DFT results

## C22H18CuLu2N2O18 in P-1
r²SCAN+rVV10 shifted to the HSE06 gap results
n∞: 1.69
high-frequency relative permittivity: 2.85
optical constant n at 589 nm: 1.71
long-wavelength birefringence: 0.172
589 nm birefringence: 0.188
Vd: 39

## Ca3Sc2Si3O12 in Ia-3d
r²SCAN shifted to the HSE06 gap results
n∞: 1.77
high-frequency relative permittivity: 3.13
optical constant n at 589 nm: 1.79
Vd: 58
photon energy at which the direct absorption coefficient reaches 1 μm⁻¹: 6.71 eV
calculated absorption threshold measured from the band-gap energy: 0.67 eV